Computed values

Within DFT (r2SCAN), NaHg2O2I (P6222) is found to have a rms displacement along one axis at 0 K (Na) of 0.074 Å, a rms displacement along one axis at 0 K (Hg) of 0.039 Å, a rms displacement along one axis at 0 K (O) of 0.063 Å and a rms displacement along one axis at 0 K (I) of 0.048 Å.
Within HSE06 + spin-orbit coupling, holes in In2SbP (I-42d) is found to have a Seebeck coefficient at 600 K (doping 1e+18 per cm³) of 530 μV/K, a Seebeck coefficient at 600 K (doping 1e+19 per cm³) of 338 μV/K, a Seebeck coefficient at 600 K (doping 1e+20 per cm³) of 171 μV/K and a Seebeck coefficient at 600 K (doping 1e+21 per cm³) of 68 μV/K.